Simulation summary

[PBEsol] Ru9Rh (space group P-6m2), +2.4% biaxial strain in the (0001) plane, other dimensions held: density of states within about 0.2 eV of the Fermi level = 0.898 states/eV per atom, energy relative to the unstrained cell = 35.68 meV/atom, mean in-plane stress, positive in tension = 16.90 GPa
[PBE] AgAl (space group R-3m), started as CuPt type: density of states within about 0.2 eV of the Fermi level = 0.359 states/eV per atom, energy relative to the Cmmm structure = -50.88 meV/atom
[PBEsol] HfTaSe2Te2, sheet, +1% uniaxial strain along a shortest lattice vector: density of states within about 0.2 eV of the Fermi level = 0.463 states/eV per atom, energy relative to the unstrained cell = 0.777 meV/atom, uniaxial stress, positive in tension = 0.657 N/m
[LDA (VWN)] MoTaS4 (space group P-6m2), +2% biaxial strain in the (0001) plane: density of states within about 0.2 eV of the Fermi level = 0.406 states/eV per atom
[r2SCAN] cubic Laves phase Al2La, at 1.5 GPa: density of states within about 0.2 eV of the Fermi level = 0.556 states/eV per atom
[rVV10] α-Sc, +1.5% biaxial strain in the (10-10) plane: density of states within about 0.2 eV of the Fermi level = 2.118 states/eV per atom, mean Fermi velocity = 2.195 10⁵ m/s
[LDA] SnMnCu2O4 (space group I-42m) (remark: doubtful): density of states within about 0.2 eV of the Fermi level = 0.367 states/eV per atom, spin polarisation near the Fermi level = 66.46 %
[PBEsol] Au (space group I4/mmm): density of states within about 0.2 eV of the Fermi level = 0.286 states/eV per atom, mean Fermi velocity = 13.68 10⁵ m/s, elastic constant C11 = 156.6 GPa, elastic constant C12 = 164.0 GPa, elastic constant C13 = 161.7 GPa, elastic constant C33 = 234.9 GPa
[SCAN] TiTaVSi6 (space group P2), -2% biaxial strain in the (001) plane: density of states within about 0.2 eV of the Fermi level = 0.255 states/eV per atom, energy relative to the unstrained cell = 16.76 meV/atom, mean in-plane stress, positive in tension = -9.849 GPa
[r2SCAN] AgRbF3 (space group Pm-3m), +1% uniaxial strain along [111]: density of states within about 0.2 eV of the Fermi level = 0.283 states/eV per atom, energy relative to the unstrained cell = 0.233 meV/atom, uniaxial stress, positive in tension = 0.459 GPa
[PBEsol] YP (space group Fm-3m): density of states within about 0.2 eV of the Fermi level = 0.114 states/eV per atom, shear modulus (Hill average) = 61.99 GPa, Young's modulus (Hill average) = 151.8 GPa, elastic constant C11 = 221.0 GPa, elastic constant C12 = 27.08 GPa, elastic constant C44 = 45.59 GPa
[PBE+D3(BJ)] ZnGeN2 (space group P-6m2): density of states within about 0.2 eV of the Fermi level = 0.335 states/eV per atom
[LDA] Al2NiTi (space group Pmc21), on the lattice of TiPtAl2: density of states within about 0.2 eV of the Fermi level = 0.813 states/eV per atom
[r2SCAN] OsLiO3 (space group R-3c), +1.5% biaxial strain in the (0001) plane: density of states within about 0.2 eV of the Fermi level = 0.517 states/eV per atom, energy relative to the unstrained cell = 4.020 meV/atom, mean in-plane stress, positive in tension = 4.407 GPa
[PBEsol] PdSe (space group P42/mmc): density of states within about 0.2 eV of the Fermi level = 0.353 states/eV per atom, mean Fermi velocity = 2.448 10⁵ m/s, shear modulus (Hill average) = 11.92 GPa, Young's modulus (Hill average) = 34.24 GPa, elastic constant C11 = 112.8 GPa, elastic constant C12 = 51.64 GPa
[PBE] Bi2In2Au (space group I4mm): density of states within about 0.2 eV of the Fermi level = 0.527 states/eV per atom
[PBE] Pt4GeSi3 (space group Pm): density of states within about 0.2 eV of the Fermi level = 0.246 states/eV per atom
[PBE] Mn2AlSb (space group P21), on the lattice of Mn2AlAs: density of states within about 0.2 eV of the Fermi level = 0.776 states/eV per atom, spin polarisation near the Fermi level = -6.16 %, largest spin moment on one atom = 1.859 μB
[LDA] HfWS2Te2 (space group P-6m2), -1% biaxial strain in the (0001) plane: density of states within about 0.2 eV of the Fermi level = 0.409 states/eV per atom
[PBE] VHfN2 (space group P4/mmm): density of states within about 0.2 eV of the Fermi level = 0.704 states/eV per atom, mean Fermi velocity = 3.598 10⁵ m/s, spin polarisation near the Fermi level = 50.32 %, largest spin moment on one atom = 1.352 μB
[revPBE] Co2GeSi (space group Pmn21), on the lattice of Pt2GeSi: density of states within about 0.2 eV of the Fermi level = 0.877 states/eV per atom
[PBE] Zn2NaBaGe2 (space group P-6m2): density of states within about 0.2 eV of the Fermi level = 0.464 states/eV per atom
[PBE] ZnCuGe2O6 (space group R3), on the lattice of CuZnSn2O6 (remark: doubtful): density of states within about 0.2 eV of the Fermi level = 0.443 states/eV per atom, largest spin moment on one atom = 0.619 μB
[PBEsol] TaTiPb2O6 (space group P4/mmm): density of states within about 0.2 eV of the Fermi level = 0.292 states/eV per atom, spin polarisation near the Fermi level = 16.03 %